DFT results

Compound  Symmetry  Case  Method  Calculated E_gap [eV]
C2 F6 O6 S2 Zn1  R-3  2D slab, 2-layer slab  HSE06+D3  8.1
Mo3 W5  P4/mmm  -  r2SCAN+SOC  0.0